Relaxed structures from a DFT study of Sb on Hf's site in free-standing monolayer 1T-HfS2

They can include metastable forms and reference structures, such as a clean host or a free molecule. Learned potentials proposed many of the starting structures, and made any amorphous part.

A slab (Hf35S72Sb, net moment 1 μB), relaxed in HSE06:
108
Lattice="21.8967 0 0 -10.9484 18.9631 0 0 0 19" pbc="T T F"
S 1.858 1.073 8.057
S 5.49 1.062 8.059
S 9.128 1.058 8.066
S 12.77 1.058 8.068
S 16.408 1.062 8.064
S 20.038 1.073 8.06
S -0.001 4.223 8.061
S 3.664 4.223 8.06
S 7.305 4.218 8.073
S 10.949 4.218 8.076
S 14.593 4.217 8.075
S 18.232 4.223 8.063
S -1.829 7.377 8.059
S 1.829 7.378 8.058
S 5.481 7.376 8.068
S 9.127 7.373 8.077
S 12.771 7.373 8.077
S 16.416 7.375 8.069
S -3.652 10.533 8.059
S 0 10.534 8.056
S 3.652 10.534 8.061
S 7.302 10.529 8.07
S 10.949 10.529 8.076
S 14.595 10.529 8.069
S -5.474 13.689 8.057
S -1.825 13.695 8.055
S 1.826 13.696 8.056
S 5.474 13.69 8.061
S 9.124 13.678 8.064
S 12.773 13.678 8.063
S 10.948 16.817 8.06
S -7.292 16.851 8.059
S -3.644 16.858 8.056
S 0.001 16.859 8.059
S 3.646 16.859 8.06
S 7.292 16.851 8.063
Sb 0 -0.002 9.493
Hf 3.679 0 9.493
Hf 7.305 0 9.495
Hf 10.948 0 9.499
Hf 14.592 0 9.499
Hf 18.217 0 9.498
Hf -1.839 3.186 9.498
Hf 1.838 3.186 9.494
Hf 5.481 3.165 9.506
Hf 9.126 3.161 9.507
Hf 12.77 3.161 9.509
Hf 16.415 3.165 9.509
Hf -3.652 6.326 9.498
Hf 0 6.33 9.487
Hf 3.653 6.326 9.497
Hf 7.301 6.323 9.508
Hf 10.949 6.321 9.515
Hf 14.596 6.323 9.509
Hf -5.474 9.481 9.5
Hf -1.825 9.484 9.491
Hf 1.825 9.484 9.492
Hf 5.474 9.481 9.501
Hf 9.123 9.478 9.509
Hf 12.774 9.479 9.509
Hf -7.295 12.636 9.498
Hf -3.647 12.64 9.49
Hf 0 12.642 9.486
Hf 3.648 12.64 9.493
Hf 7.296 12.636 9.499
Hf 10.948 12.633 9.51
Hf -9.109 15.776 9.496
Hf -5.466 15.798 9.484
Hf -1.822 15.802 9.49
Hf 1.822 15.802 9.492
Hf 5.465 15.798 9.489
Hf 9.107 15.777 9.499
S 0.001 2.146 10.931
S 3.656 2.11 10.929
S 7.302 2.104 10.936
S 10.948 2.104 10.939
S 14.594 2.104 10.939
S 18.242 2.111 10.933
S -1.824 5.284 10.932
S 1.825 5.283 10.931
S 5.473 5.271 10.937
S 9.123 5.266 10.944
S 12.774 5.267 10.945
S 16.424 5.272 10.939
S -3.647 8.433 10.93
S 0 8.433 10.924
S 3.647 8.432 10.93
S 7.296 8.429 10.94
S 10.949 8.429 10.945
S 14.601 8.43 10.941
S -5.469 11.588 10.93
S -1.822 11.59 10.923
S 1.822 11.59 10.924
S 5.469 11.588 10.931
S 9.12 11.587 10.94
S 12.778 11.587 10.939
S -7.284 14.741 10.931
S -3.645 14.747 10.922
S 0 14.746 10.923
S 3.645 14.746 10.925
S 7.285 14.741 10.934
S 10.949 14.742 10.933
S -9.089 17.891 10.93
S -5.46 17.901 10.929
S -1.822 17.905 10.928
S 1.821 17.905 10.93
S 5.46 17.902 10.934
S 9.091 17.89 10.933

A slab (Hf35S72Sb, charge -1), relaxed in HSE06:
108
Lattice="21.8967 0 0 -10.9484 18.9631 0 0 0 19" pbc="T T F"
S 1.941 1.12 8.051
S 5.513 1.065 8.064
S 9.134 1.06 8.07
S 12.763 1.06 8.07
S 16.384 1.065 8.065
S 19.956 1.12 8.051
S 0 4.235 8.055
S 3.678 4.241 8.064
S 7.311 4.221 8.074
S 10.949 4.219 8.077
S 14.586 4.221 8.075
S 18.218 4.241 8.065
S -1.829 7.383 8.058
S 1.829 7.383 8.057
S 5.485 7.381 8.069
S 9.128 7.372 8.077
S 12.769 7.372 8.077
S 16.412 7.38 8.07
S -3.651 10.535 8.06
S 0 10.537 8.056
S 3.651 10.534 8.059
S 7.3 10.524 8.07
S 10.949 10.522 8.075
S 14.598 10.524 8.07
S -5.469 13.688 8.061
S -1.823 13.695 8.057
S 1.824 13.695 8.057
S 5.47 13.688 8.061
S 9.115 13.657 8.066
S 12.782 13.657 8.066
S 10.949 16.723 8.052
S -7.28 16.845 8.057
S 7.28 16.845 8.057
S -3.64 16.855 8.06
S 0 16.857 8.06
S 3.64 16.855 8.06
Hf 3.659 -0.001 9.5
Hf 7.296 0.001 9.501
Hf 10.948 0 9.501
Hf 14.601 0 9.502
Hf 18.237 0 9.501
Hf -1.829 3.169 9.501
Hf 1.828 3.17 9.502
Hf 5.474 3.161 9.503
Hf 9.124 3.159 9.508
Hf 12.772 3.159 9.509
Hf 16.422 3.161 9.504
Hf -3.648 6.319 9.5
Hf 0 6.323 9.493
Hf 3.649 6.319 9.499
Hf 7.298 6.322 9.508
Hf 10.949 6.321 9.516
Hf 14.6 6.323 9.508
Hf -5.474 9.482 9.502
Hf -1.826 9.481 9.493
Hf 1.827 9.481 9.493
Hf 5.475 9.482 9.501
Hf 9.122 9.482 9.508
Hf 12.775 9.482 9.508
Hf -7.3 12.644 9.503
Hf -3.651 12.641 9.494
Hf 0 12.641 9.489
Hf 3.651 12.641 9.493
Hf 7.301 12.644 9.503
Hf 10.948 12.642 9.505
Hf -9.118 15.793 9.502
Hf -5.473 15.803 9.496
Hf -1.825 15.804 9.495
Hf 1.824 15.804 9.495
Hf 5.472 15.802 9.497
Hf 9.116 15.795 9.502
Sb -10.947 18.961 9.495
S 3.669 2.117 10.943
S 7.307 2.108 10.941
S 10.948 2.105 10.944
S 14.59 2.108 10.942
S 18.229 2.118 10.944
S 0 2.243 10.948
S -1.832 5.308 10.934
S 1.833 5.308 10.934
S 5.479 5.274 10.94
S 9.124 5.268 10.946
S 12.773 5.268 10.946
S 16.418 5.275 10.941
S -3.649 8.44 10.932
S 0 8.441 10.926
S 3.649 8.439 10.931
S 7.298 8.429 10.943
S 10.948 8.427 10.946
S 14.6 8.429 10.944
S -5.463 11.583 10.934
S -1.821 11.59 10.926
S 1.821 11.59 10.926
S 5.464 11.583 10.933
S 9.121 11.581 10.942
S 12.777 11.581 10.942
S -7.268 14.722 10.937
S -3.638 14.742 10.928
S 0 14.744 10.926
S 3.638 14.742 10.928
S 7.269 14.722 10.937
S 10.949 14.728 10.944
S -9.006 17.842 10.948
S 9.006 17.842 10.949
S -5.436 17.897 10.936
S -1.815 17.903 10.933
S 1.815 17.903 10.933
S 5.436 17.897 10.936

A slab (Hf35S72Sb, charge +1), relaxed in rev-vdW-DF2:
108
Lattice="21.7761 0 0 -10.888 18.8586 0 0 0 19" pbc="T T F"
S 1.808 1.043 8.046
S 19.968 1.043 8.047
S 5.447 1.059 8.046
S 16.329 1.058 8.046
S 0 4.192 8.048
S 3.641 4.188 8.045
S 18.135 4.188 8.044
S -1.823 7.335 8.04
S 1.823 7.335 8.04
S -3.633 10.475 8.046
S 0 10.477 8.038
S 3.634 10.475 8.046
S -5.448 13.612 8.041
S -1.815 13.62 8.039
S 1.815 13.62 8.039
S 5.447 13.613 8.042
S 9.081 13.612 8.048
S 12.694 13.612 8.047
S -3.624 16.77 8.041
S 0 16.768 8.046
S 3.625 16.769 8.041
S 10.888 16.77 8.048
S 9.074 1.053 8.051
S 12.702 1.053 8.051
S 7.26 4.192 8.063
S 10.888 4.193 8.059
S 14.516 4.191 8.062
S 5.449 7.332 8.051
S 9.075 7.333 8.059
S 12.701 7.333 8.059
S 16.327 7.332 8.05
S 7.263 10.474 8.052
S 10.888 10.476 8.064
S 14.513 10.475 8.052
S -7.258 16.763 8.051
S 7.258 16.762 8.051
Sb 0.001 0 9.493
Hf 3.695 0 9.499
Hf 7.282 0 9.495
Hf 10.888 0 9.502
Hf 14.495 0 9.496
Hf 18.08 0 9.499
Hf 9.078 3.15 9.51
Hf 12.697 3.149 9.51
Hf -1.849 3.2 9.494
Hf 1.846 3.201 9.494
Hf 5.459 3.151 9.529
Hf 16.315 3.153 9.529
Hf -3.641 6.306 9.496
Hf 0 6.304 9.468
Hf 3.641 6.306 9.497
Hf 7.266 6.287 9.51
Hf 10.888 6.286 9.51
Hf 14.509 6.288 9.51
Hf -5.444 9.429 9.5
Hf -1.812 9.437 9.489
Hf 1.812 9.436 9.489
Hf 5.444 9.429 9.501
Hf 9.076 9.421 9.511
Hf 12.7 9.422 9.511
Hf -7.246 12.552 9.498
Hf -3.622 12.572 9.491
Hf 0 12.572 9.488
Hf 3.622 12.57 9.492
Hf 7.248 12.552 9.498
Hf 10.888 12.555 9.531
Hf -5.431 15.708 9.468
Hf -1.81 15.709 9.491
Hf 1.809 15.709 9.491
Hf 5.427 15.706 9.469
Hf 9.038 15.66 9.498
Hf 12.734 15.656 9.498
S 0 2.086 10.942
S 3.629 2.096 10.944
S 18.147 2.096 10.944
S -1.807 5.245 10.948
S 1.807 5.245 10.949
S -3.625 8.382 10.947
S 0 8.381 10.935
S 3.624 8.382 10.947
S -5.441 11.528 10.948
S -1.813 11.525 10.941
S 1.812 11.525 10.941
S 5.441 11.528 10.948
S -3.629 14.668 10.936
S 0 14.665 10.941
S 3.629 14.668 10.937
S 10.889 14.668 10.946
S -9.082 17.816 10.944
S -5.442 17.801 10.95
S -1.817 17.807 10.947
S 1.817 17.807 10.948
S 9.082 17.816 10.944
S 7.263 2.087 10.956
S 10.888 2.091 10.955
S 14.514 2.087 10.956
S 5.439 5.246 10.956
S 9.074 5.238 10.961
S 12.703 5.238 10.961
S 16.338 5.246 10.956
S 7.255 8.384 10.955
S 10.888 8.381 10.962
S 14.522 8.383 10.954
S 9.064 11.525 10.958
S 12.712 11.525 10.957
S -7.249 14.671 10.95
S 7.249 14.671 10.951
S 5.441 17.801 10.95

A slab (Hf35S72Sb, net moment 1 μB), relaxed in rev-vdW-DF2:
108
Lattice="21.7761 0 0 -10.888 18.8586 0 0 0 19" pbc="T T F"
S 1.872 1.08 8.035
S 5.466 1.06 8.049
S 16.31 1.059 8.048
S 19.905 1.08 8.036
S 0 4.201 8.044
S 3.651 4.203 8.048
S 18.125 4.202 8.046
S -1.82 7.337 8.04
S 1.821 7.337 8.041
S -3.632 10.476 8.041
S 0 10.477 8.037
S 3.633 10.475 8.042
S -5.444 13.613 8.042
S -1.815 13.621 8.037
S 1.815 13.621 8.037
S 5.444 13.613 8.042
S 9.074 13.595 8.048
S 12.703 13.596 8.048
S 10.888 16.696 8.036
S -7.25 16.758 8.046
S -3.623 16.768 8.043
S 0 16.767 8.044
S 3.623 16.767 8.043
S 7.25 16.758 8.045
S 9.077 1.054 8.055
S 12.698 1.053 8.054
S 7.265 4.194 8.063
S 10.888 4.194 8.063
S 14.511 4.194 8.061
S 5.452 7.334 8.053
S 9.077 7.331 8.062
S 12.698 7.331 8.061
S 16.324 7.334 8.051
S 7.262 10.47 8.052
S 10.888 10.47 8.061
S 14.514 10.471 8.052
Hf 3.668 0.001 9.496
Hf 7.268 0 9.503
Hf 10.888 0 9.501
Hf 14.509 0 9.503
Hf 18.107 0.002 9.495
Hf 5.452 3.149 9.519
Hf 9.076 3.145 9.512
Hf 12.699 3.145 9.511
Hf 16.322 3.15 9.516
Hf -1.835 3.175 9.495
Hf 1.832 3.176 9.495
Hf -3.633 6.294 9.498
Hf 0 6.297 9.482
Hf 3.634 6.294 9.5
Hf 7.262 6.288 9.51
Hf 10.888 6.286 9.518
Hf 14.514 6.288 9.509
Hf -5.444 9.429 9.497
Hf -1.815 9.433 9.489
Hf 1.815 9.433 9.49
Hf 5.444 9.429 9.499
Hf 9.074 9.425 9.51
Hf 12.703 9.426 9.509
Hf -7.253 12.564 9.5
Hf -3.626 12.571 9.49
Hf 0 12.572 9.483
Hf 3.626 12.57 9.49
Hf 7.254 12.564 9.499
Hf 10.887 12.562 9.518
Hf -9.054 15.68 9.497
Hf -5.434 15.711 9.483
Hf -1.812 15.714 9.492
Hf 1.811 15.713 9.491
Hf 5.433 15.71 9.482
Hf 9.052 15.682 9.497
Sb -10.887 18.855 9.499
S 18.14 2.1 10.95
S -1.815 5.26 10.948
S 1.814 5.26 10.95
S -3.627 8.388 10.945
S 0 8.388 10.939
S 3.626 8.389 10.947
S -5.436 11.523 10.947
S -1.811 11.526 10.938
S 1.811 11.526 10.939
S 5.437 11.524 10.947
S -3.623 14.664 10.94
S 0 14.663 10.94
S 3.624 14.664 10.94
S 7.24 14.657 10.95
S -1.81 17.804 10.949
S 1.81 17.804 10.949
S 3.635 2.099 10.951
S 7.264 2.092 10.961
S 10.889 2.091 10.959
S 14.513 2.092 10.959
S 0 2.161 10.956
S 5.443 5.246 10.959
S 9.073 5.239 10.965
S 12.704 5.238 10.964
S 16.333 5.245 10.957
S 7.256 8.384 10.957
S 10.888 8.383 10.963
S 14.521 8.383 10.956
S 9.067 11.521 10.958
S 12.709 11.521 10.958
S -7.239 14.656 10.951
S 10.888 14.66 10.95
S -9.016 17.778 10.958
S -5.426 17.8 10.951
S 5.426 17.799 10.951
S 9.016 17.778 10.958

A slab (Hf35S72Sb, charge -1), relaxed in rev-vdW-DF2:
108
Lattice="21.7761 0 0 -10.888 18.8586 0 0 0 19" pbc="T T F"
S 1.935 1.117 8.028
S 5.483 1.06 8.04
S 9.084 1.053 8.043
S 12.694 1.053 8.045
S 16.293 1.059 8.044
S 19.84 1.117 8.03
S 0 4.212 8.041
S 3.66 4.219 8.041
S 7.27 4.197 8.046
S 10.889 4.196 8.049
S 14.507 4.197 8.048
S 18.117 4.219 8.044
S -1.817 7.342 8.041
S 1.817 7.343 8.041
S 5.454 7.341 8.046
S 16.323 7.34 8.047
S -3.63 10.475 8.04
S 0.001 10.477 8.039
S 3.63 10.477 8.041
S 7.259 10.466 8.049
S 14.518 10.465 8.048
S -5.438 13.612 8.04
S -1.814 13.618 8.037
S 1.815 13.619 8.038
S 5.439 13.613 8.043
S 9.064 13.579 8.046
S 12.711 13.579 8.045
S 10.888 16.621 8.03
S -7.241 16.752 8.04
S -3.621 16.76 8.037
S 0.001 16.763 8.036
S 3.622 16.761 8.041
S 7.242 16.752 8.043
S 9.078 7.332 8.051
S 12.699 7.332 8.052
S 10.888 10.464 8.051
Sb 0.001 0 9.503
Hf 3.646 -0.001 9.497
Hf 7.257 0 9.491
Hf 10.889 0 9.492
Hf 14.52 0 9.495
Hf 18.13 0 9.499
Hf 5.447 3.144 9.496
Hf 9.074 3.141 9.495
Hf 12.701 3.141 9.497
Hf 16.327 3.146 9.497
Hf -1.823 3.157 9.498
Hf 1.822 3.157 9.497
Hf -3.628 6.284 9.497
Hf 0 6.291 9.495
Hf 3.628 6.284 9.494
Hf 7.257 6.288 9.497
Hf 10.888 6.286 9.506
Hf 14.518 6.288 9.499
Hf -5.444 9.429 9.496
Hf -1.817 9.429 9.492
Hf 1.818 9.429 9.493
Hf 5.444 9.429 9.497
Hf 9.071 9.428 9.501
Hf 12.705 9.429 9.501
Hf -7.259 12.574 9.496
Hf -3.63 12.57 9.49
Hf 0.001 12.572 9.483
Hf 3.631 12.57 9.494
Hf 7.26 12.574 9.499
Hf 10.888 12.568 9.501
Hf -9.065 15.7 9.5
Hf -5.44 15.713 9.493
Hf -1.813 15.717 9.488
Hf 1.813 15.717 9.49
Hf 5.44 15.713 9.497
Hf 9.064 15.702 9.501
S 7.269 2.096 10.947
S 10.888 2.094 10.948
S 14.508 2.097 10.95
S 5.451 5.245 10.949
S 1.825 5.28 10.95
S -3.629 8.393 10.945
S 0 8.395 10.943
S 3.63 8.392 10.945
S -5.433 11.518 10.944
S -1.81 11.527 10.939
S 1.81 11.527 10.941
S 5.434 11.518 10.946
S -7.225 14.638 10.95
S -3.616 14.661 10.94
S 0 14.663 10.937
S 3.617 14.661 10.943
S -5.401 17.798 10.947
S -1.804 17.805 10.94
S 1.803 17.805 10.942
S 3.649 2.106 10.952
S 18.128 2.107 10.954
S 0.001 2.241 10.97
S 9.074 5.237 10.95
S 12.702 5.238 10.951
S 16.326 5.245 10.951
S -1.824 5.28 10.951
S 7.258 8.38 10.952
S 10.888 8.379 10.954
S 14.518 8.381 10.952
S 9.071 11.515 10.954
S 12.707 11.515 10.952
S 7.227 14.638 10.953
S 10.889 14.646 10.956
S -8.947 17.739 10.971
S 8.948 17.739 10.972
S 5.402 17.798 10.951
